Simulation summary

Task: estimate the PBEsol ΔSCF on r2SCAN+rVV10 geometries result for an N atom (in C6H16HfN2; bonded to 2 C and Hf; one of 2 alike) of the adsorbed product of the step O-H* + O-Hf(NEtMe)3* → (O)2Hf(NEtMe)2* + HNEtMe (earlier: Hf(NEtMe)4 binds at O-H and loses NEtMe as HNEtMe) on α-cristobalite SiO<sub>2</sub> (101) with silanol number α<sub>OH</sub> = 4.9 nm⁻² (single silanols) (adsorbed at a surface density of 0.61 × 10¹⁴ per cm²) (remark: not checked against measurements; the product may have lower forms).
Answer: N 1s core-level shift relative to N bonded to 2 C and one Hf in gas-phase Hf(NEtMe)4 0.59 eV

Task: estimate the HSE06 (relaxed in HSE06) result for N-doped amorphous In-Zn-O (one N_O, In:Zn = 1:2) (at an O site originally bonded to Zn at 1.93 Å, Zn at 2.07 Å, Zn at 2.07 Å, Zn at 2.15 Å, Zn at 2.16 Å) (remark: a learned potential made the glass; not checked against measurements, and a related check on crystals missed; one site in one model).
Answer: effective correlation energy U -0.25 eV

Q: What does r2SCAN-D4//PBE0-D3(BJ) give for the gas-phase reaction RhCp(CO)2 → RhCp(CO) + CO (remark: not checked against measurements; the program warned about an electronic state; a ground state's spin is unsure)?
A: The bond dissociation enthalpy (BDE) at 298 K is 252.9 kJ/mol.

Q: What does RPBE ΔSCF on r2SCAN+rVV10 geometries give for a Cl atom (bonded to 3 Mo of the surface) of the adsorbed product of the step TaCl5 → TaCl4* + Cl* on adsorbate-free Mo(110) (adsorbed at a surface density of 0.89 × 10¹⁴ per cm²) (remark: not checked against measurements; the product may have lower forms)?
A: The Cl 2p3/2 binding energy plus the adsorbate-free surface's work function, minus the mean 2p3/2 binding energy of the inequivalent Cl atoms bonded to Ta in gaseous TaCl<sub>5</sub> is -2.08 eV.